Computed values

WPd3Cu2 [#123], +2% biaxial strain parallel to (001) by TASK → calculated energy band gap 0.00 eV
ZnHfO3 [#161] by CAM-B3LYP → calculated energy band gap 8.55 eV
Ca3Ag2Sn [#123], lattice fixed to that of Ca3Ag2Ga by revTPSS → calculated energy band gap 0.00 eV
Ge2Sb2Te3S2 [#8], lattice fixed to that of Sn2Sb2Te3S2 by mBJ → calculated energy band gap 0.17 eV